Computed values

Crystal, System, Theory, Remark, ¹⁷O quadrupolar coupling constant C_Q [MHz], EFG tensor asymmetry
low-density non-crystalline InGaZnO4 (mass density 5.53 g/cm³), "O atom (bonded to 1 In and 3 Zn; 3.17 Å from the defect) at an O vacancy holding one H (charge +1; as H on metal; the missing O was bonded to 1 Ga and 2 Zn; nearest metals Ga at 1.7 Å, Zn at 1.8 Å, Zn at 2.4 Å, Zn at 3.3 Å and Zn at 3.4 Å)", DFT (r2SCAN), such values missed their lab check; a learned potential made the glass, 2.96, 0.80